Task: estimate the harmonic transition-state theory on r2SCAN+rVV10//rev-vdW-DF2 result for CH3C(CH2)CHC(CH3)CH2O* + O* -> CH3C(CH)CHC(CH3)CH2O* + OH* on Ru (10-11) (remark: the same calculation in rev-vdW-DF2 missed its lab check on barriers).
Answer: base-10 logarithm of the per-site forward rate constant in s⁻¹ at 200 °C and unit coverages -0.5, base-10 logarithm of the per-site forward rate constant in s⁻¹ at 300 °C and unit coverages 1.9, base-10 logarithm of the per-site forward rate constant in s⁻¹ at 400 °C and unit coverages 3.6 and log10 of the backward rate constant in site⁻¹ s⁻¹ at 300 °C and unit coverages 1.7

Task: estimate the harmonic transition-state theory on RPBE//rev-vdW-DF2 result for SiBr2N(CH3)2_ads → SiBrN(CH3)2_ads + Br_ads on silicon-terminated TiSi2(111) with the C54 structure.
Answer: 200 °C forward rate constant, log10(k/s⁻¹) 7.7, 300 °C forward rate constant, log10(k/s⁻¹) 8.6, 400 °C forward rate constant, log10(k/s⁻¹) 9.2 and log10 of the backward rate constant in site⁻¹ s⁻¹ at 300 °C and unit coverages 8.8

Task: estimate the harmonic transition-state theory on rev-vdW-DF2 result for *SiFN(CH3)2 → *SiN(CH3)2 + *F on CoSi2(111) (Si-terminated) (remark: this method missed its lab check on barriers).
Answer: 200 °C forward rate constant, log10(k/s⁻¹) 5.0, 300 °C forward rate constant, log10(k/s⁻¹) 6.6, 400 °C forward rate constant, log10(k/s⁻¹) 7.7 and log10 of the backward rate constant in site⁻¹ s⁻¹ at 300 °C and unit coverages 8.7

Task: estimate the harmonic transition-state theory on RPBE//rev-vdW-DF2 result for the reaction Rh(acac)(cod)* → Rh(acac)* + cod* on Rh(111) (acac: acetylacetonate, cod: 1,5-cyclooctadiene) (remark: the path may rise further; only an estimate, as no saddle converged; the reactant is unbound in this method, so this means little).
Answer: 200 °C forward rate constant, log10(k/s⁻¹) -7.0, 300 °C forward rate constant, log10(k/s⁻¹) -3.3 and 400 °C forward rate constant, log10(k/s⁻¹) -0.7